SiCl2(CH3)2(ads) on Ir(111)
functional: rev-vdW-DF2
shortest adsorbate-to-substrate Cl–Ir bond distance: 2.62 Å
C-Si bond length of the adsorbed species: 1.85 Å
d_max(Si-Cl) within the adsorbate: 2.14 Å

AlCl3/IrO2(110) adsorption system with a bare substrate, undissociated, 0.83 molecules/nm²
functional: r²SCAN+rVV10
remark: partly dissociated, with a bond stretched by over 18%; the thin slab distorts
shortest Cl(adsorbate)-Ir(surface) bond length: 2.31 Å
shortest Al(adsorbate)-O(surface) bond length: 1.86 Å
largest Al-Cl bond length change, adsorbed minus free molecule: 0.485 Å